{"compound": "bare Ru(0001)", "system": "reaction Hf(MeCp)2Me(OMe) → Hf(MeCp)2(OMe)* + Me* (Hf(MeCp)2Me(OMe) = methoxo(methyl)bis(methylcyclopentadienyl)hafnium) at a full inhibitor layer of acetylacetone (enol) (bound by Hacac → C5H7O2* + ½ H2; 2.5 per nm²), 1.57 nm² cell, gas at 10 Pa", "method": "transition-state theory on rev-vdW-DF2//r2SCAN+rVV10", "remark": "not checked against measurements; from a constrained structure, not a true saddle; the product can fall back, so it assumes a further step that takes 1 s; with estimated vibrations", "log10(net TOF / s⁻¹) at 150 °C, without competing reactions": -11.3, "log10(net TOF / s⁻¹) at 250 °C, without competing reactions": -12.6, "log10(net TOF / s⁻¹) at 350 °C, without competing reactions": -13.4}
{"compound": "Li interstitial in a-Al3O3N", "system": "charge +1, Fermi level at mid-gap, mean over cells' lowest sites", "method": "r2SCAN", "remark": "not checked against measurements; a learned potential made the glass", "insertion energy relative to bulk Li [eV]": -1.72, "solution energy (atomic Li reference) [eV]": -3.29}
{"compound": "P21/c Hf0.5Zr0.5O2 co-doped with 3.12% Gd on the cation sublattice and 1.56% F on the anion sublattice", "system": "stress-free, one quasi-random Zr16Hf15GdO63F cell", "method": "r2SCAN+rVV10", "mean BEC of Gd [e]": 3.98, "mean BEC of Hf [e]": 5.17, "mean BEC of Zr [e]": 5.25, "mean BEC of O [e]": -2.60, "mean BEC of F [e]": -1.53}
{"compound": "Al2O3 (amorphous) contacted on both sides by TiN(001)", "system": "Al atom (bonded to 5 O at 1.80 to 2.06 Å and 1 N at 2.06 Å; 2.1 Å into the amorphous Al2O3 from the electrode's outer plane) in a stack", "method": "LAK ΔSCF on r2SCAN geometries", "remark": "atoms' shifts narrowly missed their lab check; one small model of the interface; the stack has a lower, rebuilt form; the oxide's binding energies are probably too high", "aluminum 2p photoelectron binding energy Eb below the Fermi level, calibrated to one experimental reference line [eV]": 75.27}